crystal	space group	measured	theory	remark	result
Sn2Te3	R-3m	-	r2SCAN+rVV10	without scattering by electrons; metallic, and in good metals electrons carry most of the heat; the lattice part leaves out scattering by electrons, so may be too high	lattice thermal conductivity along a at 300 K by the Boltzmann equation in r2SCAN 2.29 W/(m K); lattice thermal conductivity along b at 300 K by the Boltzmann equation in r2SCAN 2.29 W/(m K); lattice thermal conductivity along c at 300 K by the Boltzmann equation in r2SCAN 0.77 W/(m K); mean lattice thermal conductivity with one isotope of each element at 300 K by the Boltzmann equation in r2SCAN 1.81 W/(m K); lattice thermal conductivity in its best direction at 300 K by the Boltzmann equation in r2SCAN 2.29 W/(m K)
wurtzite-kesterite ZnCu2SiS4	-	-	r2SCAN	-	lattice thermal conductivity along a at 300 K by the Boltzmann equation in r2SCAN 6.74 W/(m K); lattice thermal conductivity along b at 300 K by the Boltzmann equation in r2SCAN 5.77 W/(m K); lattice thermal conductivity along c at 300 K by the Boltzmann equation in r2SCAN 6.18 W/(m K); free path beyond which half of the heat is carried at 300 K by the Boltzmann equation in r2SCAN 184.2 nm; mean lattice thermal conductivity with one isotope of each element at 300 K by the Boltzmann equation in r2SCAN 6.18 W/(m K); share of the heat-carrying phonons' scattering that is by four-phonon collisions at 300 K by the Boltzmann equation in r2SCAN 12.0 %
AgCdAlTe3	Cm	-	r2SCAN	-	lattice thermal conductivity along a at 300 K by the Boltzmann equation in r2SCAN 1.88 W/(m K); lattice thermal conductivity along b at 300 K by the Boltzmann equation in r2SCAN 2.25 W/(m K); lattice thermal conductivity along c at 300 K by the Boltzmann equation in r2SCAN 1.86 W/(m K); free path beyond which half of the heat is carried at 300 K by the Boltzmann equation in r2SCAN 83.9 nm; mean lattice thermal conductivity with one isotope of each element at 300 K by the Boltzmann equation in r2SCAN 1.99 W/(m K); share of the heat-carrying phonons' scattering that is by four-phonon collisions at 300 K by the Boltzmann equation in r2SCAN 25.0 %
Sn2SiTe6	C2/c	-	r2SCAN+rVV10	-	lattice thermal conductivity along a at 300 K by the Boltzmann equation in r2SCAN 0.63 W/(m K); lattice thermal conductivity along b at 300 K by the Boltzmann equation in r2SCAN 0.45 W/(m K); lattice thermal conductivity along c at 300 K by the Boltzmann equation in r2SCAN 0.40 W/(m K); free path beyond which half of the heat is carried at 300 K by the Boltzmann equation in r2SCAN 15.9 nm; mean lattice thermal conductivity with one isotope of each element at 300 K by the Boltzmann equation in r2SCAN 0.51 W/(m K); share of the heat-carrying phonons' scattering that is by four-phonon collisions at 300 K by the Boltzmann equation in r2SCAN 14.0 %
InCdSbTe	R3m	-	r2SCAN+rVV10	-	lattice thermal conductivity along a at 300 K by the Boltzmann equation in r2SCAN 5.54 W/(m K); lattice thermal conductivity along b at 300 K by the Boltzmann equation in r2SCAN 5.54 W/(m K); lattice thermal conductivity along c at 300 K by the Boltzmann equation in r2SCAN 5.27 W/(m K); free path beyond which half of the heat is carried at 300 K by the Boltzmann equation in r2SCAN 111.9 nm; mean lattice thermal conductivity with one isotope of each element at 300 K by the Boltzmann equation in r2SCAN 5.51 W/(m K); share of the heat-carrying phonons' scattering that is by four-phonon collisions at 300 K by the Boltzmann equation in r2SCAN 25.0 %
α-BeO	-	thermal conductivity 370 W/(m K) (bromellite, in the basal plane), thermal conductivity 250 W/(m K) (substrate)	r2SCAN	-	lattice thermal conductivity along a at 300 K by the Boltzmann equation in r2SCAN 380.94 W/(m K); lattice thermal conductivity along b at 300 K by the Boltzmann equation in r2SCAN 380.94 W/(m K); lattice thermal conductivity along c at 300 K by the Boltzmann equation in r2SCAN 377.05 W/(m K); free path beyond which half of the heat is carried at 300 K by the Boltzmann equation in r2SCAN 103.2 nm; mean lattice thermal conductivity with one isotope of each element at 300 K by the Boltzmann equation in r2SCAN 386.85 W/(m K); share of the heat-carrying phonons' scattering that is by four-phonon collisions at 300 K by the Boltzmann equation in r2SCAN 5.0 %
chalcopyrite MgSnAs2	I-42d	-	r2SCAN+rVV10	-	lattice thermal conductivity along a at 300 K by the Boltzmann equation in r2SCAN 12.90 W/(m K); lattice thermal conductivity along b at 300 K by the Boltzmann equation in r2SCAN 12.90 W/(m K); lattice thermal conductivity along c at 300 K by the Boltzmann equation in r2SCAN 13.43 W/(m K); free path beyond which half of the heat is carried at 300 K by the Boltzmann equation in r2SCAN 281.9 nm; mean lattice thermal conductivity with one isotope of each element at 300 K by the Boltzmann equation in r2SCAN 13.33 W/(m K); share of the heat-carrying phonons' scattering that is by four-phonon collisions at 300 K by the Boltzmann equation in r2SCAN 11.0 %
Zn2GeTe4	I-42m	-	r2SCAN	-	lattice thermal conductivity along a at 300 K by the Boltzmann equation in r2SCAN 3.96 W/(m K); lattice thermal conductivity along b at 300 K by the Boltzmann equation in r2SCAN 3.96 W/(m K); lattice thermal conductivity along c at 300 K by the Boltzmann equation in r2SCAN 5.64 W/(m K); free path beyond which half of the heat is carried at 300 K by the Boltzmann equation in r2SCAN 91.8 nm; mean lattice thermal conductivity with one isotope of each element at 300 K by the Boltzmann equation in r2SCAN 4.61 W/(m K); share of the heat-carrying phonons' scattering that is by four-phonon collisions at 300 K by the Boltzmann equation in r2SCAN 9.1 %
CuZn2InSe4	I-42m	-	r2SCAN+rVV10	-	lattice thermal conductivity along a at 300 K by the Boltzmann equation in r2SCAN 8.66 W/(m K); lattice thermal conductivity along b at 300 K by the Boltzmann equation in r2SCAN 8.66 W/(m K); lattice thermal conductivity along c at 300 K by the Boltzmann equation in r2SCAN 8.64 W/(m K); free path beyond which half of the heat is carried at 300 K by the Boltzmann equation in r2SCAN 128.2 nm; mean lattice thermal conductivity with one isotope of each element at 300 K by the Boltzmann equation in r2SCAN 8.77 W/(m K); share of the heat-carrying phonons' scattering that is by four-phonon collisions at 300 K by the Boltzmann equation in r2SCAN 16.4 %
AlMnSi	I4mm	-	r2SCAN	-	lattice thermal conductivity along a at 300 K by the Boltzmann equation in r2SCAN 37.36 W/(m K); lattice thermal conductivity along b at 300 K by the Boltzmann equation in r2SCAN 37.36 W/(m K); lattice thermal conductivity along c at 300 K by the Boltzmann equation in r2SCAN 32.18 W/(m K); free path beyond which half of the heat is carried at 300 K by the Boltzmann equation in r2SCAN 29.3 nm; mean lattice thermal conductivity with one isotope of each element at 300 K by the Boltzmann equation in r2SCAN 36.08 W/(m K); share of the heat-carrying phonons' scattering that is by four-phonon collisions at 300 K by the Boltzmann equation in r2SCAN 5.3 %
La3Sc5O12	Ia-3d	-	r2SCAN	-	lattice thermal conductivity along a at 300 K by the Boltzmann equation in r2SCAN 3.78 W/(m K); lattice thermal conductivity along b at 300 K by the Boltzmann equation in r2SCAN 3.78 W/(m K); lattice thermal conductivity along c at 300 K by the Boltzmann equation in r2SCAN 3.78 W/(m K); free path beyond which half of the heat is carried at 300 K by the Boltzmann equation in r2SCAN 79.7 nm; mean lattice thermal conductivity with one isotope of each element at 300 K by the Boltzmann equation in r2SCAN 3.80 W/(m K); share of the heat-carrying phonons' scattering that is by four-phonon collisions at 300 K by the Boltzmann equation in r2SCAN 4.0 %
GaGeO3	P-31m	-	r2SCAN	-	lattice thermal conductivity along a at 300 K by the Boltzmann equation in r2SCAN 30.03 W/(m K); lattice thermal conductivity along b at 300 K by the Boltzmann equation in r2SCAN 30.03 W/(m K); lattice thermal conductivity along c at 300 K by the Boltzmann equation in r2SCAN 20.13 W/(m K); free path beyond which half of the heat is carried at 300 K by the Boltzmann equation in r2SCAN 184.5 nm; mean lattice thermal conductivity with one isotope of each element at 300 K by the Boltzmann equation in r2SCAN 27.27 W/(m K); share of the heat-carrying phonons' scattering that is by four-phonon collisions at 300 K by the Boltzmann equation in r2SCAN 2.9 %